## orthorhombic KSi3As3 (Pbam, #55)
r2SCAN results
B_0: 30 GPa

## Zr6ON2 (Pnnm)
r2SCAN results
B_0: 164 GPa

## MgZnGa2 (P4/mmm)
r2SCAN results
B_0: 64 GPa

## hexagonal BaZn(BO3)F (P-6, #174)
r2SCAN results
B_0: 92 GPa